DFT results

the Bethe-Salpeter equation for an X-ray absorption spectrum (on r2SCAN's bands) predicts that LiBe5NOF12 (space group No. 8) (element: N) has a BSE absorption cross-section at the first N K-edge peak of 16.62 Mb.